Computed values

With LAK on r2SCAN geometries, we obtain for an O atom (bonded to 1 In and 2 Ga; 3.04 Å from the defect) at an O vacancy (charge 0; the missing O was bonded to 3 In and 1 Zn; nearest metals In at 1.4 Å, In at 2.0 Å, In at 2.7 Å, Zn at 2.7 Å and Ga at 3.1 Å) in a-InGaZnO4 (cooling rate 3 K/ps) (remark: such values missed their lab check; a learned potential made the glass; it may ionize in a larger cell) a NQCC C_Q for ¹⁷O of 5.38 MHz.